r2SCAN+D3(BJ) gives Mg4Pt5Al (No. 123) an average DOS within approximately ±0.4 eV of the Fermi level of 0.227 states/eV per atom. PBEsol predicts that Nb2PtAl3 (R-3m) has a single-crystal elastic constant C33 of 360.9 GPa, a single-crystal elastic constant C44 of 113.7 GPa, a Poisson's ratio (Hill) of 0.239, a vL (polycrystal) of 6.330 km/s, a transverse sound velocity vt of the polycrystalline aggregate of 3.705 km/s and a Debye temperature from elastic constants of 491.0 K. MACE-MPA-0+D3(BJ) (machine-learned potential) predicts that Al3InO4 (No. 38) has an atomic volume of 14 Å^3/atom. rVV10 gives Br at the Se position (next to 6 Bi) in Bi5SbSe2Te7 (No. 1) (site fraction 1/4) (remark: doubtful) a ΔE_sub of -0.4 eV.